formula  symmetry  functional  remark  result
hexagonal Sr3Ca2Sb3  P63/mcm, hexagonal  HSE06  -  calculated minimum vertical gap between the valence and conduction bands 0.25 eV
orthorhombic Ba2HoInS5  Cmc21, orthorhombic  HSE06  4f levels left out  calculated minimum vertical gap between the valence and conduction bands 2.73 eV
Hg2CdF8  P-1  HSE06  -  calculated minimum vertical gap between the valence and conduction bands 2.00 eV; calculated E_g^SOC 1.81 eV
orthorhombic Rb3InH6  Cmc21, orthorhombic  HSE06  -  calculated minimum vertical gap between the valence and conduction bands 3.85 eV; calculated E_g^SOC 3.78 eV